When HfTiIr₂Sb₂ (Pm, monoclinic) is calculated with r2SCAN, the electron effective mass at 4° from the normal to the ab plane is 0.61 m0, the conduction-band effective mass along b is 0.92 m0 and the electron effective mass at 4° from the a axis is 0.96 m0.
We ran r²SCAN+rVV10 on MoTe₂ (P-6m2, hexagonal) and found that its ab-plane effective electron mass is 0.59 m0 and its m_e* along c is 0.74 m0.